Calculated properties

compound & symmetry & system & functional & result \\
\hline
Sc$_{4}$SeS$_{2}$ & R$\bar{3}$m & - & rVV10 & electronic DOS in a window of about ±0.2 eV centered on the Fermi energy 0.602 states/eV per atom; Voigt–Reuss–Hill shear modulus 43.14 GPa; Young's modulus E in the Hill approximation 110.0 GPa; elastic stiffness coefficient c$_{11}$ 146.2 GPa; elastic stiffness coefficient c$_{12}$ 35.24 GPa; elastic stiffness coefficient c$_{13}$ 57.91 GPa \\
Pt2NiSi3 & R3m & -3% biaxial strain in the (11-20) plane & hybrid DFT (HSE06) & theoretical bandgap 0.0 eV \\